First-principles data

tetragonal Co2AgZn9 (P4/mmm, no. 123); r2SCAN meta-GGA; total magnetic moment per atom 0.00 μB per atom
trigonal Ta2WTe4Se2 (P3m1, no. 156); r2SCAN+rVV10; total magnetic moment per atom 0.00 μB per atom
TaMnFe (Imma); r2SCAN meta-GGA; total magnetic moment per atom 1.25 μB per atom
rhombohedral Lu2NiTiO6 (R-3, no. 148); r2SCAN+U; total magnetic moment per atom 0.00 μB per atom
trigonal CsRbNbF6 (P-31c, no. 163); r2SCAN meta-GGA; total magnetic moment per atom 0.11 μB per atom
hexagonal Y10Sn3Sb3 (P-62m, no. 189); r2SCAN meta-GGA; total magnetic moment per atom 0.00 μB per atom
tetragonal RbCuMnTe2 (I-4m2, no. 119); r2SCAN+rVV10; total magnetic moment per atom 0.00 μB per atom
Ba4AuIn3 (P4/mmm); r2SCAN meta-GGA; total magnetic moment per atom 0.00 μB per atom
Ba2FeO4 (I4/mmm); r2SCAN+U; total magnetic moment per atom 0.57 μB per atom
cubic NiMnTe (F-43m, no. 216); r2SCAN meta-GGA; total magnetic moment per atom 1.67 μB per atom
rhombohedral SrNpBr6 (R-3, no. 148); r2SCAN+U; total magnetic moment per atom 0.38 μB per atom
tetragonal NiRhPt6 (P4/mmm, no. 123); r2SCAN meta-GGA; total magnetic moment per atom 0.51 μB per atom
CaVF6 (P-1); r2SCAN+U; total magnetic moment per atom 0.12 μB per atom
tetragonal MoPd3 (I4/mmm, no. 139); r2SCAN meta-GGA; total magnetic moment per atom 0.15 μB per atom
monoclinic Ba2CaMnV2F14 (C2/c, no. 15); r2SCAN+U; total magnetic moment per atom 0.00 μB per atom
monoclinic V2Pd6Au (C2/m, no. 12); r2SCAN meta-GGA; total magnetic moment per atom 0.00 μB per atom
orthorhombic V3Cr2Ru3 (Immm, no. 71); r2SCAN meta-GGA; total magnetic moment per atom 0.00 μB per atom
tetragonal AlMoO(PO4)2 (P4/ncc, no. 130); r2SCAN+U; total magnetic moment per atom 0.00 μB per atom
monoclinic Sc3Te (P2_1/m, no. 11); r2SCAN meta-GGA; total magnetic moment per atom 0.00 μB per atom
ScZrCoGe2 (C2/m); r2SCAN meta-GGA; total magnetic moment per atom 0.00 μB per atom
hexagonal Mn4AuGeN2 (P-6m2, no. 187); r2SCAN meta-GGA; total magnetic moment per atom 0.00 μB per atom
rhombohedral RbPu3I8 (R-3m, no. 166); r2SCAN+rVV10; total magnetic moment per atom 1.42 μB per atom
rhombohedral RbYbO2 (R-3m, no. 166); r2SCAN meta-GGA; total magnetic moment per atom 0.25 μB per atom
triclinic C10H10CuN2O6P2 (P-1, no. 2); r2SCAN+rVV10; total magnetic moment per atom 0.03 μB per atom